crystal	symmetry	system	theory	remark	result
surface step Ni(PF3)(ads) → Ni(ads) + PF3(ads) on Ni2Al3(10-11) with Al termination	-	-	harmonic transition-state theory on optB88-vdW//rev-vdW-DF2	the same calculation in rev-vdW-DF2 missed its lab check on barriers; an adsorbate has partly split; the barrier may be too low, as DFT didn't follow the whole path; an earlier saddle may be higher	log10 of the backward rate constant in s⁻¹ (300 °C, per site at unit coverages) 2.1
single H-for-Co substitution 0.1 Å under the mixed Co–Si termination of CoSi(100)	-	H displaced to one side of the vacant site, energy includes forming the vacancy	rev-vdW-DF2	this method missed its lab check on pure metals; the clean slab may be magnetic	substitution energy (H taken from gaseous ½ H2, Co returned to ferromagnetic solid Co) 0.47 eV
clean β-Ga2O3(010) surface	-	surface O atom (bonded to Ga, and to Si of the adsorbate; 1.1 Å above the adsorbate-free surface's top heavy atom) beside reacted SiCl4 (split into Cl2Si (on O) and 2 × Cl (on Ga)), coverage 0.73 × 10¹⁴ cm⁻²	PBEsol ΔSCF on r2SCAN+rVV10 geometries	its lab check passed, but had no case like this; the surface is metastable, as it has a lower form; other products may be lower	core-level O 1s binding energy (from the vacuum level of the adsorbate-free surface, calibrated to one measured line) 537.15 eV; core-level O 1s binding-energy shift (relative to the substrate's own line) 0.73 eV
CuAl2	I4/mcm	random distribution of Cl on the Al sublattice, Al-site fraction 4%, overall site fraction 2.9/100, no phonons, direction-averaged	r2SCAN + Kubo-Greenwood on PBEsol geometries	many defects may have changed form on relaxing	residual resistivity 33.8 μΩ cm; residual resistivity per defect concentration 12 μΩ cm per % of sites